Within transition-state theory on r2SCAN+rVV10, the reaction Hf(NMe2)4 → C8H23HfN4* + H* (by C-H scission; Hf(NMe2)4 = tetrakis(dimethylamido)hafnium) at a full inhibitor layer of tris(dimethylamino)(methyl)silane (bound by SiMe(NMe2)3 → SiC5H15N2* + C2H6N*; 1.3 per nm²), less one molecule per cell, on bare W(110) (1.48 nm² cell, gas at 10 Pa) (remark: not checked against measurements; with estimated vibrations) is found to have a log₁₀ of the net reaction rate per surface site (s⁻¹) at 150 °C, side reactions ignored of 4.1, a log₁₀ of the net reaction rate per surface site (s⁻¹) at 250 °C, side reactions ignored of 4.1 and a log₁₀ of the net reaction rate per surface site (s⁻¹) at 350 °C, side reactions ignored of 4.0.
Within transition-state theory on rev-vdW-DF2//r2SCAN+rVV10, the reaction [C4H9S]* + MoO2(acac)2 → acac* + [C4H9S]MoO2(acac) (MoO2(acac)2 = bis(acetylacetonato)dioxomolybdenum) at a full inhibitor layer of butanethiol (bound by BuSH → C4H9S* + ½ H2; 5.6 per nm²) on bare TiN(100) (1.78 nm² cell, gas at 10 Pa) (remark: not checked against measurements; from a constrained structure, not a true saddle; its electronic state is in doubt; the final products' energy is unknown; the reference layer relaxed to a lower form; with estimated vibrations) is found to have a log₁₀ of the net reaction rate per surface site (s⁻¹) at 150 °C, side reactions ignored of -83.0, a log₁₀ of the net reaction rate per surface site (s⁻¹) at 250 °C, side reactions ignored of -68.2 and a log₁₀ of the net reaction rate per surface site (s⁻¹) at 350 °C, side reactions ignored of -58.1.
The reaction Mo(CO)6 → Mo(CO)5* + CO on bare a-HfO2 (A = 1.19 nm² per cell) was studied in optB88-vdW//r2SCAN+rVV10 (remark: r2SCAN+rVV10 missed its lab check on barriers; one patch of a glass that a learned potential made), where its ETS − EIS, with the adsorbed state as initial state (IS) equals 0.91 eV and its TS energy relative to separated reactants equals -0.17 eV.
Bis(N,N'-diisopropylacetamidinato)cobalt adsorbed on a full inhibitor layer of (dimethylamino)trimethylsilane (bound by SiMe3(NMe2) + H* → SiC3H9* + C2H7N; 0.7 per nm²) on methylated amorphous SiO2 as a model for SiOCH, with 2.8 Si–CH3 nm⁻² and 1.4 OH nm⁻² (A = 1.45 nm² per cell) was studied in r2SCAN+rVV10 (remark: one patch of a glass that a learned potential made; the slab may have a lower form), where its minimum interatomic distance between H of the adsorbed molecule and O of the substrate surface equals 2.49 Å, its precursor Co height above the top non-hydrogen atom of the undisturbed layer equals 1.0 Å and its total Bader charge of the adsorbed molecule equals 0.01 e.
Within transition-state theory on rev-vdW-DF2//r2SCAN+rVV10, the reaction [C9H15N2]* + Ru(EtCp)2 → EtCp* + [C9H15N2]Ru(EtCp)* (Ru(EtCp)2 = bis(ethylcyclopentadienyl)ruthenium) at a full inhibitor layer of 1,3-diisopropylimidazol-2-ylidene (bound by IiPr → C9H15N2* + ½ H2; 1.9 per nm²) on clean Ru(0001) (lateral cell area 1.57 nm², under 10 Pa of gas) (remark: not checked against measurements; from a constrained structure, not a true saddle; the final products' energy is unknown; with estimated vibrations) is found to have a log₁₀ of the net reaction rate per surface site (s⁻¹) at 150 °C, side reactions ignored of -67.4, a log₁₀ of the net reaction rate per surface site (s⁻¹) at 250 °C, side reactions ignored of -54.8 and a log₁₀ of the net reaction rate per surface site (s⁻¹) at 350 °C, side reactions ignored of -46.3.
The reaction [C2H4S2]H* + Ru(EtCp)2 → [C2H4S2]Ru(EtCp)* + EtCpH (Ru(EtCp)2 = bis(ethylcyclopentadienyl)ruthenium) at a full inhibitor layer of 1,2-ethanedithiol (bound by ethanedithiol + NH2* → C2H5S2* + NH3; 3.4 per nm²) on amorphous Si3N4 with 4.3×10¹⁴ cm⁻² NH2 and 4.3×10¹⁴ cm⁻² NH (lateral cell area 1.16 nm², under 10 Pa of gas) was studied in transition-state theory on r2SCAN+rVV10 (remark: not checked against measurements; crowded by its periodic images; its edge-sharing tetrahedra may be unusually reactive; one patch of a glass that a learned potential made; the reference layer relaxed to a lower form; the slab has a lower form; with estimated vibrations), where its activation energy for reaction out of the adsorbed state from the Arrhenius equation at 250 °C equals 1.60 eV, its log10 of the pre-exponential factor for the reaction from the adsorbed state in s⁻¹ at 250 °C equals 13.7 and its log10 of the rate constant from the adsorbed state in s⁻¹ at 250 °C equals -1.7.
Within transition-state theory on r2SCAN+rVV10, the reaction Hf(NMe2)4 → C8H23HfN4* + H* (by C-H scission; Hf(NMe2)4 = tetrakis(dimethylamido)hafnium) at a full inhibitor layer of butanoic acid (bound by nPrCOOH → C4H7O2* + ½ H2; 6.1 per nm²) on bare Cu(111) (1.48 nm² cell, gas at 10 Pa) (remark: not checked against measurements; a surface atom is drawn up, over an unknown barrier; from a constrained structure, not a true saddle; the final products' energy is unknown; with estimated vibrations) is found to have a log₁₀ of the net reaction rate per surface site (s⁻¹) at 150 °C, side reactions ignored of -46.7, a log₁₀ of the net reaction rate per surface site (s⁻¹) at 250 °C, side reactions ignored of -38.8 and a log₁₀ of the net reaction rate per surface site (s⁻¹) at 350 °C, side reactions ignored of -33.4.
Within transition-state theory on rev-vdW-DF2//r2SCAN+rVV10 (no better than guessing on published processes), the initial uptake of RuO4 with no inhibitor on bare Ru(0001) versus chlorinated monoclinic HfO2(-111), with 2.3 terminal Cl and 6.9 bridging Cl per nm² (precursor at 10 Pa) (remark: this method missed its lab check on sticking probabilities; first steps on ideal surfaces, not a film's selectivity; the limits are for a further step that takes 1 s or no time; this approach missed its lab check on selectivity; uptake on Ru(0001) may be too high) is found to have a lower limit of log10 of the uptake rate on Ru(0001) over that on chlorinated HfO2 (150 °C) of 15.5, a lower limit of log10 of the uptake rate on Ru(0001) over that on chlorinated HfO2 (250 °C) of 13.3, a lower limit of log10 of the uptake rate on Ru(0001) over that on chlorinated HfO2 (350 °C) of 11.8, a upper limit of log10 of the uptake rate on Ru(0001) over that on chlorinated HfO2 (150 °C) of 25.1, a upper limit of log10 of the uptake rate on Ru(0001) over that on chlorinated HfO2 (250 °C) of 23.4 and a upper limit of log10 of the uptake rate on Ru(0001) over that on chlorinated HfO2 (350 °C) of 22.2.
Within transition-state theory on r2SCAN+rVV10, the reaction [C6H6N]* + Ru(EtCp)2 → EtCp* + [C6H6N]Ru(EtCp) (Ru(EtCp)2 = bis(ethylcyclopentadienyl)ruthenium) at a full inhibitor layer of aniline (bound by aniline + OH* → C6H6N* + H2O; 2.7 per nm²) on OH-terminated a-MoO3 (4.1 OH/nm²) as a model for molybdenum native oxide (lateral cell area 1.46 nm², under 10 Pa of gas) (remark: not checked against measurements; a structure isn't fully relaxed; from a constrained structure, not a true saddle; one patch of a glass that a learned potential made; the product can fall back, so it assumes a further step that takes 1 s; with estimated vibrations) is found to have a log₁₀ of the net reaction rate per surface site (s⁻¹) at 150 °C, side reactions ignored of -26.4, a log₁₀ of the net reaction rate per surface site (s⁻¹) at 250 °C, side reactions ignored of -22.6 and a log₁₀ of the net reaction rate per surface site (s⁻¹) at 350 °C, side reactions ignored of -18.5.
Within transition-state theory on optB88-vdW//r2SCAN+rVV10, bis(ethylcyclopentadienyl)ruthenium adsorbed on H-covered Si0.5Ge0.5(100)-(2×1) in which both atoms of every dimer carry one H each (lateral cell area 1.22 nm², under 10 Pa of gas) (remark: not checked against measurements; one random arrangement of the alloy) is found to have a log10 θeq of the intact molecule at 250 °C, neglecting reactions of -5.8.
The reaction Mo(CO)3(cht·H)* + H2 → MoH(CO)3* + cht·H2 on amorphous WO3 with 4.1 OH per nm² (a model of tungsten's native oxide), carrying the product of O-H* + Mo(cht)(CO)3 → O-Mo(CO)3(cht·H)* (A = 1.46 nm² per cell) was studied in r2SCAN+rVV10 (remark: not checked against measurements; one patch of a glass that a learned potential made; the precursor's own reaction is doubtful), where its reaction energy from the separated reactants to the separated products, with the surface annealed equals 0.32 eV.
The reaction MoO2Cl2 → MoO2Cl* + Cl* at a full inhibitor layer of (dimethylamino)trimethylsilane (bound by SiMe3(NMe2) → SiC5H14N* + ½ H2; 1.9 per nm²) on distorted bare cubic TaN(100) surface (lateral cell area 1.54 nm², under 10 Pa of gas) was studied in transition-state theory on optB88-vdW//r2SCAN+rVV10 (remark: not checked against measurements; an unconfirmed saddle; its electronic state is in doubt; the ideal slab's distortion is peculiar to this cell; the product can fall back, so it assumes a further step that takes 1 s; with estimated vibrations), where its log₁₀ of the net reaction rate per surface site (s⁻¹) at 250 °C, side reactions ignored equals 2.3, its log₁₀ of the net reaction rate per surface site (s⁻¹) at 400 °C, side reactions ignored equals 2.0 and its log₁₀ of the net reaction rate per surface site (s⁻¹) at 550 °C, side reactions ignored equals 1.8.
The reaction MoO2Cl2 → MoO2Cl* + Cl* at a full inhibitor layer of (dimethylamino)trimethylsilane (bound by SiMe3(NMe2) → SiC5H14N* + H*; 2.7 per nm²), less one molecule per cell, on bare CoSi2(111), ending in a Si-Co-Si trilayer (1.10 nm² cell) was studied in optB88-vdW//r2SCAN+rVV10 (remark: not checked against measurements; from a constrained structure, not a true saddle), where its TS energy relative to separated reactants equals -2.42 eV and its change in transition-state energy on inhibition, inhibited minus uninhibited, most favourable site on each surface equals 0.03 eV.